crystal & symmetry & functional & result \\
\hline
MgGa2Se2Te2 & C2 & MACE-MPA-0 (machine-learned potential) & shear modulus (Hill average) 16.59 GPa; Young's modulus (Hill average) 42.45 GPa; Poisson's ratio (Hill average) 0.279; longitudinal speed of sound in a polycrystal 3.441 km/s; transverse speed of sound in a polycrystal 1.904 km/s; elastic Debye temperature 203.5 K \\
F$_{3}$RbTa & Pm$\bar{3}$m & DFT-LDA & volume 15.1 Å³/atom \\
Ag$_{2}$HgO$_{4}$Si & I$\bar{4}$2m & N12 & volume 14.4 Å³/atom \\
Sr2GaAl & R3m & r2SCAN+D3(BJ) & bulk modulus 27 GPa \\